Computed values

dissociative electron attachment to gas-phase MgH(NiPr2) producing MgH⁻ and NiPr2 was studied in B2GP-PLYP-D3(BJ)//ωB97X-D3(BJ) (remark: not checked against measurements), where its thermochemical threshold at 0 K equals 2.42 eV.

the gas-phase dissociative ionization e⁻ + MgCp(SiMe3) → MgCp + SiMe3⁺ + 2 e⁻ was studied in PBE0-D3(BJ)//ωB97X-D3(BJ) (remark: not checked against measurements), where its thermochemical threshold at 0 K equals 8.59 eV.